Formula; Space group; Case; Method; Calculated bandgap [eV]; experiment
double perovskite Ba2YSbO6; -; -; DSH; 7.07; -
HfO2; P42/nmc; at 5 GPa; N12-SX; 6.64; HfO2 (phase not stated) at ambient pressure: band gap = 5.8 eV
trigonal ordered InP0.75Sb0.25; P3m1, #156; -; PBE0-1/3; 1.19; -
orthorhombic InCu; Pmma, #51; -; HSE12; 0.00; -
tetragonal zinc tungstate; I4_1/a, #88; -; r2SCAN; 2.47; -
monoclinic LiSn; P2/m, #10; -; OFR2; 0.00; band gap = 0 eV (metallic, no gap)
orthorhombic MgRuIrSn; Imm2, #44; -; HISS; 0.00; -
cubic Sc2AgIn; Fm-3m, #225; -; HSE06; 0.00; -
orthorhombic SrCaZnAs2; Cmc2_1, #36; -; OFR2; 0.93; -
tetragonal Cu3AsTe4; I-42m, #121; uniaxial [100] strain of +2%; r2SCAN; 0.00; -
TeSeO6; R-3; 1 + 1 superlattice; PBEsol; 1.01; -
V4SiS8; F-43m; -; rMS-RPBEl; 0.00; -
cubic MgGa3; Pm-3m, #221; -; AM05; 0.00; -
tetragonal HfSnO4; I-4m2, #119; (110)-plane biaxial strain: +1.6%, cell clamped out of plane; HSE06; 4.64; -
tetragonal Ca3BN3; P4/mmm, #123; -; TASK; 1.95; -
trigonal dititanium carbide; P-3m1, #164; -; GAM; 0.00; -
wurtzite-derived Mg2SbN3; -; uniaxial [001] strain of -2.4%; r²SCANh; 2.62; -
orthorhombic BaCaIrAgN; Imma, #74; (001)-plane biaxial strain: +1%, cell clamped out of plane; r2SCAN; 0.00; -
HgPbO3; R3c; -; PBEsol; 0.00; -
RuRh4Ga5; P4/mmm; -; HSEsol; 0.00; -
chalcopyrite ZnSnP2; I-42d; +2.4% biaxial strain in the (100) plane, other dimensions held; PBEsol+D3(BJ); 0.48; ZnSnP2 (chalcopyrite, I-42d): band gap = 1.45 eV (300 K, direct, undoped)
Na3Ag3Sb2; R-3m; +2% uniaxial strain along [0001], other dimensions held; PBEsol; 0.19; -
tetragonal Ca2AgInTe4; I-42m, #121; -; WC; 1.16; -
La3Zn; P4/mmm; -; HSE06; 0.00; -